Relaxed structures from a DFT study of Ru(EtCp)2 adsorbed on bare β-Si3N4(0001)

They can include metastable forms and reference structures, such as a clean host or a free molecule. Learned potentials proposed many of the starting structures, and made any amorphous part.

A slab (C14H36N60RuSi45), relaxed in r2SCAN+rVV10 with the first 60 atoms held:
156
Lattice="13.1581 0 0 -6.5791 11.3953 0 0 0 31" pbc="T T F"
H 10.907 0.976 5
H 6.859 1.361 5
H 1.971 1.461 5
H 4.328 4.775 5
H 0.28 5.159 5
H 8.55 5.26 5
H -2.251 8.573 5
H 6.859 8.957 5
H 1.971 9.058 5
H 4.546 1.866 5.36
H -0.657 2.727 5.36
H 9.268 3.005 5.359
H -2.033 5.664 5.36
H 5.922 6.525 5.36
H 2.689 6.803 5.359
H 4.546 9.463 5.36
H -0.657 10.323 5.36
H -3.89 10.602 5.359
N 8.772 0 6.197
Si 10.487 0.212 6.197
Si 7.731 1.379 6.197
Si 1.52 2.207 6.197
N -0.203 2.392 6.197
N 4.609 2.426 6.197
N 8.752 2.779 6.197
N 2.193 3.798 6.197
Si 3.908 4.011 6.197
Si 1.152 5.177 6.197
Si 8.099 6.006 6.197
N -1.97 6.225 6.197
N 6.376 6.191 6.197
N 2.173 6.577 6.197
N -4.386 7.597 6.197
Si -2.672 7.809 6.197
Si 7.731 8.975 6.197
Si 1.52 9.804 6.197
N -0.203 9.989 6.197
N 4.609 10.023 6.197
N -4.406 10.375 6.197
N 4.386 0 7.649
N 10.985 1.02 7.649
N 1.97 1.372 7.649
N 6.782 1.406 7.649
Si 5.059 1.591 7.649
Si -1.152 2.42 7.649
Si 9.251 3.586 7.649
N -2.193 3.799 7.649
N 4.406 4.818 7.649
N 0.203 5.205 7.649
N 8.549 5.171 7.649
Si -1.52 5.389 7.649
Si 5.427 6.218 7.649
Si 2.672 7.384 7.649
N 4.386 7.597 7.649
N -2.173 8.617 7.649
N 1.97 8.969 7.649
N 6.782 9.003 7.649
Si 5.059 9.188 7.649
Si -1.152 10.017 7.649
Si -3.908 11.183 7.649
Si 10.496 0.183 9.064
Si 7.75 1.388 9.068
Si 1.485 2.211 9.07
N -0.232 2.365 9.111
N 4.647 2.413 9.113
N 8.73 2.817 9.106
N 2.192 3.8 9.125
Si 3.924 3.981 9.072
Si 1.167 5.208 9.072
Si 8.063 6.005 9.071
N -1.925 6.215 9.111
N 6.341 6.157 9.117
N 2.16 6.619 9.112
N -4.381 7.595 9.117
Si -2.653 7.78 9.071
Si 7.749 8.997 9.067
Si 1.507 9.779 9.149
N -0.227 9.953 9.117
N 4.651 10.011 9.108
N -4.42 10.414 9.112
N 2.197 11.381 9.115
N 10.906 1.034 10.52
N 6.813 1.314 10.532
N 2.002 1.43 10.542
N 4.333 4.808 10.548
N 0.222 5.117 10.54
N 8.588 5.242 10.543
N 6.818 8.913 10.534
N 4.369 0.005 10.59
Si 5.094 1.579 10.631
Si -1.186 2.402 10.624
Si 9.23 3.606 10.633
N 10.949 3.788 10.576
Si -1.514 5.357 10.621
Si 5.395 6.2 10.639
Si 2.66 7.414 10.639
N 4.384 7.599 10.604
N -2.253 8.626 10.556
N 1.972 9.008 10.645
Si 5.084 9.182 10.624
Si -1.181 10.027 10.576
Si -3.922 11.208 10.629
Si 7.992 1.436 11.753
Si 1.31 2.327 11.797
Si 3.867 3.75 11.79
Si 1.376 5.207 11.775
Si 7.891 6.146 11.792
Si -2.743 7.55 11.773
Si -5.217 9.064 11.787
Si 3.862 11.377 11.764
N -0.269 2.38 12.041
N 4.646 2.375 12.048
N 8.715 2.843 12.03
N -1.986 6.162 12.018
N 2.251 6.516 12.008
N -0.216 10.017 11.971
N 4.71 10.037 12.015
N -4.402 10.419 12.042
N 6.313 6.176 12.054
N 8.803 0.015 12.209
Si 1.479 9.725 12.223
N 2.188 3.749 12.269
N 8.75 7.595 12.262
H -1.902 10.155 13.235
H -0.745 7.554 13.33
H 3.957 8.073 13.255
C -0.835 9.865 13.283
C -0.563 8.476 13.866
C 3.525 8.266 14.221
H 6.699 0.291 14.302
C -0.06 10.618 14.357
Ru 1.465 9.022 14.561
H 4.095 10.395 14.585
H -1.184 5.861 14.839
H 2.631 6.304 14.761
C 3.6 9.506 14.937
C 2.837 7.327 15.031
C -0.524 8.555 15.284
H 0.44 5.92 15.526
C -0.184 9.919 15.587
C -0.618 6.064 15.75
H 8.549 0.539 16.132
C 2.493 7.983 16.247
C 2.966 9.335 16.199
H 10.298 0.667 16.269
C -0.876 7.478 16.259
H -0.913 5.326 16.496
H -1.946 7.587 16.48
H -0.044 10.324 16.58
C 9.391 0.392 16.81
H 1.953 7.544 17.073
H -0.357 7.653 17.206
C 2.873 10.345 17.298
H 9.286 1.082 17.648
H 2.001 10.117 17.919
H 3.745 10.219 17.951

A slab (C14H36N60RuSi45), relaxed in r2SCAN+rVV10 with the first 60 atoms held:
156
Lattice="13.1581 0 0 -6.5791 11.3953 0 0 0 31" pbc="T T F"
H 10.907 0.976 5
H 6.859 1.361 5
H 1.971 1.461 5
H 4.328 4.775 5
H 0.28 5.159 5
H 8.55 5.26 5
H -2.251 8.573 5
H 6.859 8.957 5
H 1.971 9.058 5
H 4.546 1.866 5.36
H -0.657 2.727 5.36
H 9.268 3.005 5.359
H -2.033 5.664 5.36
H 5.922 6.525 5.36
H 2.689 6.803 5.359
H 4.546 9.463 5.36
H -0.657 10.323 5.36
H -3.89 10.602 5.359
N 8.772 0 6.197
Si 10.487 0.212 6.197
Si 7.731 1.379 6.197
Si 1.52 2.207 6.197
N -0.203 2.392 6.197
N 4.609 2.426 6.197
N 8.752 2.779 6.197
N 2.193 3.798 6.197
Si 3.908 4.011 6.197
Si 1.152 5.177 6.197
Si 8.099 6.006 6.197
N -1.97 6.225 6.197
N 6.376 6.191 6.197
N 2.173 6.577 6.197
N -4.386 7.597 6.197
Si -2.672 7.809 6.197
Si 7.731 8.975 6.197
Si 1.52 9.804 6.197
N -0.203 9.989 6.197
N 4.609 10.023 6.197
N -4.406 10.375 6.197
N 4.386 0 7.649
N 10.985 1.02 7.649
N 1.97 1.372 7.649
N 6.782 1.406 7.649
Si 5.059 1.591 7.649
Si -1.152 2.42 7.649
Si 9.251 3.586 7.649
N -2.193 3.799 7.649
N 4.406 4.818 7.649
N 0.203 5.205 7.649
N 8.549 5.171 7.649
Si -1.52 5.389 7.649
Si 5.427 6.218 7.649
Si 2.672 7.384 7.649
N 4.386 7.597 7.649
N -2.173 8.617 7.649
N 1.97 8.969 7.649
N 6.782 9.003 7.649
Si 5.059 9.188 7.649
Si -1.152 10.017 7.649
Si -3.908 11.183 7.649
Si 10.501 0.18 9.068
Si 7.753 1.388 9.065
Si 1.485 2.222 9.062
N -0.235 2.367 9.114
N 4.651 2.413 9.115
N 8.737 2.814 9.112
N 2.197 3.81 9.134
Si 3.934 3.986 9.075
Si 1.159 5.21 9.071
Si 8.083 6.007 9.074
N 6.358 6.15 9.107
N -1.918 6.216 9.123
N 2.168 6.606 9.098
N -4.371 7.599 9.128
Si -2.634 7.791 9.12
Si 7.751 8.984 9.055
Si 1.489 9.782 9.112
N -0.233 9.977 9.129
N 4.65 10.009 9.113
N -4.424 10.407 9.093
N 2.2 11.379 9.124
N 10.91 1.019 10.538
N 6.813 1.299 10.528
N 2.017 1.439 10.515
N 0.222 5.125 10.549
N 8.622 5.24 10.54
N 6.811 8.899 10.511
N 4.356 0.013 10.603
Si 5.093 1.575 10.627
Si -1.184 2.403 10.635
Si 9.239 3.605 10.64
N 10.957 3.791 10.609
N 4.382 4.789 10.556
Si 5.443 6.196 10.641
Si 2.701 7.383 10.603
N 4.41 7.582 10.575
N -2.218 8.643 10.586
N 1.965 8.976 10.577
Si 5.088 9.164 10.623
Si -1.178 10.035 10.635
Si -3.938 11.208 10.588
Si -1.534 5.388 10.66
Si 1.419 5.15 11.74
Si -5.199 9.041 11.735
Si 7.978 1.415 11.756
Si 1.32 2.297 11.785
Si 3.894 3.737 11.792
Si 7.986 6.208 11.779
Si 3.862 11.351 11.773
N -0.256 2.36 12.047
N 8.735 2.802 12.03
N -1.966 6.219 12.043
N 6.397 6.209 12.03
N 2.353 6.427 11.951
Si -2.536 7.749 12.044
Si 1.419 9.767 12.031
N 4.655 9.98 12.033
N -4.516 10.469 11.975
N 4.673 2.361 12.066
N -0.25 10.042 12.068
N 2.206 11.374 12.243
N 2.213 3.705 12.269
N -4.342 7.646 12.277
H 0.05 7.236 12.449
H 3.856 0.087 13.038
C 0.372 7.719 13.354
C 1.585 8.629 13.491
H 2.527 8.078 13.571
H -4.069 9.348 13.993
C -2.531 10.964 13.959
Ru -1.009 9.359 14.052
C -3.205 9.798 14.435
C -0.184 7.409 14.61
H 3.869 9.869 14.613
H 5.716 0.774 14.816
H -0.869 6.604 14.833
C 1.166 9.297 14.775
H 1.849 11.316 14.788
C -1.528 11.323 14.895
H -3.216 6.734 14.982
H 8.432 7.533 15.403
C 1.92 10.422 15.41
C 0.339 8.395 15.499
C 3.4 10.063 15.581
C -2.598 9.388 15.652
C -3.789 7.154 15.812
C -1.57 10.349 15.934
H 3.935 10.885 16.059
H 3.52 9.169 16.198
H 1.475 10.664 16.381
H 9.127 6.345 16.501
C -3.009 8.249 16.529
H 0.118 8.458 16.555
H -0.936 10.344 16.808
H -2.121 7.828 17.012
H -3.617 8.66 17.345

A slab (C14H36N60RuSi45), relaxed in r2SCAN+rVV10 with the first 60 atoms held:
156
Lattice="13.1581 0 0 -6.5791 11.3953 0 0 0 31" pbc="T T F"
H 10.907 0.976 5
H 6.859 1.361 5
H 1.971 1.461 5
H 4.328 4.775 5
H 0.28 5.159 5
H 8.55 5.26 5
H -2.251 8.573 5
H 6.859 8.957 5
H 1.971 9.058 5
H 4.546 1.866 5.36
H -0.657 2.727 5.36
H 9.268 3.005 5.359
H -2.033 5.664 5.36
H 5.922 6.525 5.36
H 2.689 6.803 5.359
H 4.546 9.463 5.36
H -0.657 10.323 5.36
H -3.89 10.602 5.359
N 8.772 0 6.197
Si 10.487 0.212 6.197
Si 7.731 1.379 6.197
Si 1.52 2.207 6.197
N -0.203 2.392 6.197
N 4.609 2.426 6.197
N 8.752 2.779 6.197
N 2.193 3.798 6.197
Si 3.908 4.011 6.197
Si 1.152 5.177 6.197
Si 8.099 6.006 6.197
N -1.97 6.225 6.197
N 6.376 6.191 6.197
N 2.173 6.577 6.197
N -4.386 7.597 6.197
Si -2.672 7.809 6.197
Si 7.731 8.975 6.197
Si 1.52 9.804 6.197
N -0.203 9.989 6.197
N 4.609 10.023 6.197
N -4.406 10.375 6.197
N 4.386 0 7.649
N 10.985 1.02 7.649
N 1.97 1.372 7.649
N 6.782 1.406 7.649
Si 5.059 1.591 7.649
Si -1.152 2.42 7.649
Si 9.251 3.586 7.649
N -2.193 3.799 7.649
N 4.406 4.818 7.649
N 0.203 5.205 7.649
N 8.549 5.171 7.649
Si -1.52 5.389 7.649
Si 5.427 6.218 7.649
Si 2.672 7.384 7.649
N 4.386 7.597 7.649
N -2.173 8.617 7.649
N 1.97 8.969 7.649
N 6.782 9.003 7.649
Si 5.059 9.188 7.649
Si -1.152 10.017 7.649
Si -3.908 11.183 7.649
Si 10.494 0.181 9.069
Si 7.743 1.396 9.073
Si 1.488 2.204 9.07
N -0.238 2.357 9.113
N 4.658 2.426 9.109
N 8.736 2.824 9.114
N 2.195 3.785 9.113
Si 3.919 3.986 9.072
Si 1.169 5.186 9.099
Si 8.069 6.006 9.069
N 6.345 6.146 9.122
N -1.947 6.217 9.12
N 2.176 6.593 9.109
N 8.762 7.598 9.114
Si -2.671 7.79 9.062
Si 7.744 9.008 9.071
Si 1.488 9.797 9.104
N -0.232 9.964 9.102
N 4.663 10.011 9.119
N -4.424 10.42 9.116
N 2.193 11.393 9.111
N 10.88 1.027 10.54
N 6.807 1.331 10.54
N 2.017 1.438 10.54
N 0.239 5.134 10.536
N 8.636 5.252 10.55
N -2.271 8.649 10.512
N 2.015 9.013 10.543
N 4.385 0.013 10.58
Si 5.078 1.594 10.636
Si -1.175 2.381 10.629
Si 9.244 3.597 10.638
N -2.19 3.804 10.641
N 4.298 4.844 10.55
Si -1.46 5.372 10.598
Si 5.404 6.194 10.642
Si 2.675 7.416 10.574
N 4.392 7.594 10.631
N 6.828 8.919 10.556
Si 5.087 9.184 10.649
Si -1.147 10.032 10.625
Si -3.898 11.219 10.632
Si 7.972 1.412 11.768
Si 1.336 2.376 11.778
Si 3.78 3.771 11.765
Si 7.928 6.174 11.774
Si -2.648 7.655 11.803
Si -5.178 9.065 11.786
Si 3.822 11.35 11.777
N -0.246 2.298 12.023
N 4.605 2.419 12.024
N 8.74 2.805 12.033
N 6.352 6.193 12.045
N -1.764 6.304 12.046
N 2.076 6.61 11.978
Si 1.365 9.703 12.018
N -0.265 9.892 12.01
N 4.676 10.016 12.046
N -4.361 10.415 12.049
Si 1.001 5.266 12.104
N 2.169 11.359 12.243
N 2.137 3.815 12.272
N -4.333 7.595 12.264
H 11.094 3.348 13.148
C 2.303 7.158 13.32
C 1.962 8.671 13.492
H 3.35 7.008 13.615
Ru -0.59 5.72 13.792
H 2.858 9.206 13.839
C -1.753 3.934 13.994
H -1.583 9.979 14.329
H 9.611 5.222 14.378
C 1.385 6.423 14.351
H 0.261 3.102 14.512
C 0.926 8.72 14.542
H 0.741 10.836 14.506
C -0.524 3.81 14.719
C -2.557 4.91 14.678
H 1.894 5.688 14.973
C 0.617 7.468 15.011
C 0.416 9.997 15.122
C -1.099 10.05 15.304
C -0.576 4.751 15.791
C -1.864 5.386 15.8
H -1.393 10.994 15.765
H 0.054 7.333 15.925
H -1.452 9.24 15.946
H 0.909 10.123 16.097
H -2.401 7.378 16.326
H 0.202 4.914 16.523
C -2.382 6.387 16.788
H -3.43 6.143 16.986
H -0.577 6.758 17.955
C -1.61 6.437 18.1
H -1.588 5.457 18.58
H -2.078 7.141 18.79
